Simulation summary

[rVV10+SOC] HfNi2Si2 (space group I4/mmm, #139), (001) in-plane biaxial strain of +2%, no out-of-plane cell relaxation: density of states N(E) averaged over approximately E_F ± 0.2 eV = 0.513 states/eV per atom